Calculated properties

crystal  space group  theory  lattice constant a [Å]  expt.
europium hexaboride  Pm-3m  BEEF-vdW  4.166  a = 4.178 Å (CaB6 type, varies with boron content)